Calculated properties

Formula  Space group  Case  Functional  Remark  Result
cubic Mg₂PtAg  Fm3̄m  -  r2SCAN meta-GGA  -  D(E) averaged from about 0.2 eV below to about 0.2 eV above EF 0.297 states/eV per atom; avg. Fermi velocity vF 11.10 10⁵ m/s; Drude ħω_p (rms average over x, y and z) 7.768 eV; product of resistivity and electron mean free path, averaged over directions 9.367 10⁻¹⁶ Ω m²
tetragonal ordered SrGa₁.₅Al₂.₅  P4̄m2  -  optB88-vdW  -  D(E) averaged from about 0.2 eV below to about 0.2 eV above EF 0.236 states/eV per atom
rocksalt ZrC  Fm3̄m  ε_biax = +3% in the (110) plane, all other strains zero  DFT (PBEsol)  -  D(E) averaged from about 0.2 eV below to about 0.2 eV above EF 0.158 states/eV per atom; avg. Fermi velocity vF 5.412 10⁵ m/s; strain energy 38.86 meV/atom; average in-plane stress (σxx + σyy)/2 (tensile > 0) 15.24 GPa
orthorhombic Ti₅Ru  Cmmm  [100] axis strained uniaxially by +2%  r2SCAN meta-GGA  -  D(E) averaged from about 0.2 eV below to about 0.2 eV above EF 1.129 states/eV per atom; strain energy 3.614 meV/atom; uniaxial stress σ (positive in tension) 3.621 GPa
tetragonal Pt₂Si  -  -  HSE06 hybrid DFT  -  D(E) averaged from about 0.2 eV below to about 0.2 eV above EF 0.205 states/eV per atom; avg. Fermi velocity vF 12.61 10⁵ m/s
rhombohedral VB₂  R3̄m  [0001] axis strained uniaxially by +0.8%  WC  -  D(E) averaged from about 0.2 eV below to about 0.2 eV above EF 0.204 states/eV per atom
orthorhombic Sc₄Sb₂AsTe  Cmmm  with the lattice vectors of Sc₄Bi₂AsTe  DFT (PBEsol)  -  D(E) averaged from about 0.2 eV below to about 0.2 eV above EF 0.365 states/eV per atom
monoclinic Mg₂NiN₂  C2/m  -  r²SCAN+rVV10  -  D(E) averaged from about 0.2 eV below to about 0.2 eV above EF 0.145 states/eV per atom
Nb₂CuC MAX phase  -  -  DFT (PBEsol)  -  D(E) averaged from about 0.2 eV below to about 0.2 eV above EF 0.720 states/eV per atom; Hill shear modulus 50.96 GPa; Young's modulus E in the Hill approximation 140.4 GPa; elastic tensor component C11 310.4 GPa; elastic tensor component C12 170.1 GPa; elastic tensor component C13 129.3 GPa
tetragonal CaMgZn₂Al  I4̄m2  -  HSE03  -  D(E) averaged from about 0.2 eV below to about 0.2 eV above EF 0.428 states/eV per atom
CaMgSn  P63mc  -  HSE06 hybrid DFT  -  D(E) averaged from about 0.2 eV below to about 0.2 eV above EF 0.089 states/eV per atom
tetragonal BaAu₂Ga₂  I4/mmm  [001] axis strained uniaxially by +0.75%  vdW-DF-C09  -  D(E) averaged from about 0.2 eV below to about 0.2 eV above EF 0.574 states/eV per atom
tetragonal Ge₂Sn  P4/nmm  with the lattice vectors of Ni₂Sn  DFT (PBEsol)  -  D(E) averaged from about 0.2 eV below to about 0.2 eV above EF 0.382 states/eV per atom; Drude ħω_p (rms average over x, y and z) 11.69 eV; ħω_p,ab 12.25 eV; Drude plasma energy ħω_p along the c axis 10.49 eV; product of resistivity and electron mean free path, averaged over directions 5.465 10⁻¹⁶ Ω m²; ρ0λ within the basal plane 5.087 10⁻¹⁶ Ω m²
trigonal ordered Hf₀.₅Zr₀.₅Se₁.₅Te₀.₅  P3m1  -  vdW-DF3-opt2  -  D(E) averaged from about 0.2 eV below to about 0.2 eV above EF 0.207 states/eV per atom
cubic Ni₆BSn₂  Fm3̄m  -  HSE06 hybrid DFT  -  D(E) averaged from about 0.2 eV below to about 0.2 eV above EF 0.386 states/eV per atom
YAg5As  P4/mmm  -  DFT (PBEsol)  -  D(E) averaged from about 0.2 eV below to about 0.2 eV above EF 0.434 states/eV per atom
Ca2CuZn6  P-3m1  -  HSE06 hybrid DFT  doubtful  D(E) averaged from about 0.2 eV below to about 0.2 eV above EF 0.324 states/eV per atom
tetragonal FeRh₃Al₂  P4/mmm  [100] axis strained uniaxially by -3%  HSE06 hybrid DFT  -  D(E) averaged from about 0.2 eV below to about 0.2 eV above EF 0.200 states/eV per atom; spin polarization ratio near the Fermi energy -18.10 %; highest spin magnetic moment among all atomic sites 3.667 μ_B; strain energy 5.025 meV/atom; uniaxial stress σ (positive in tension) -8.094 GPa
cubic LaYIr₄  F4̄3m  -  vdW-DF-cx  doubtful: the average over energy may be far from the value at the Fermi level itself, and can even change the other way  D(E) averaged from about 0.2 eV below to about 0.2 eV above EF 0.610 states/eV per atom
monoclinic VP₂  C2/m  [001] axis strained uniaxially by +1.6%  DFT-LDA  -  D(E) averaged from about 0.2 eV below to about 0.2 eV above EF 0.194 states/eV per atom; strain energy 3.721 meV/atom; uniaxial stress σ (positive in tension) 5.218 GPa
rhombohedral HfNbMo₃  R3m  -  r2SCAN meta-GGA  -  D(E) averaged from about 0.2 eV below to about 0.2 eV above EF 0.632 states/eV per atom; Drude ħω_p (rms average over x, y and z) 5.622 eV; ħω_p,ab 5.741 eV; Drude plasma energy ħω_p along the c axis 5.375 eV; product of resistivity and electron mean free path, averaged over directions 9.529 10⁻¹⁶ Ω m²; ρ0λ within the basal plane 9.004 10⁻¹⁶ Ω m²
tetragonal ZrCr₅Ga₂  P4̄m2  -  HSE06 hybrid DFT  -  D(E) averaged from about 0.2 eV below to about 0.2 eV above EF 0.487 states/eV per atom
Ga5N4As  Imm2  on the lattice of Al5N4As  HISS  -  D(E) averaged from about 0.2 eV below to about 0.2 eV above EF 0.035 states/eV per atom
Ta2MoSi2  P4/mbm  -  vdW-DF-C09  -  D(E) averaged from about 0.2 eV below to about 0.2 eV above EF 0.573 states/eV per atom